Ti3MoCo2 in Fmm2, +1% uniaxial strain along [100] by PBE -> longest center-to-vertex distance in the Mo coordination polyhedron 3.192 Å, mean transverse normal strain -0.284 %
Nb2WMo2 in C2/m, +2.4% uniaxial strain along [010] by PBEsol -> longest center-to-vertex distance in the Mo coordination polyhedron 3.226 Å, mean transverse normal strain -0.770 %
W2Mo2S5Te3 in Cm, +1.5% biaxial strain in the (010) plane by PBE+D3(BJ) -> longest center-to-vertex distance in the Mo coordination polyhedron 2.735 Å, strain perpendicular to the (010) plane -0.342 %
MoPtNiAl3 in Amm2, uniaxial [100] strain of -2.4% by r2SCAN -> longest center-to-vertex distance in the Mo coordination polyhedron 2.972 Å, mean transverse normal strain 1.000 %